compound, symmetry, method, result
YFeBe, Pnma, r2SCAN, magnetic moment per atom 0.00 μ_B/atom
HgCo4Te4, I4/mmm, HSE06, calculated band gap 0.00 eV